{"compound": "gaseous TiCl4(PMe3)⁺", "system": "doublet, cation of: tetrachloro(trimethylphosphine)titanium", "method": "ωB97X-D3(BJ)", "θ_max(Cl–Ti–P) [°]": 180}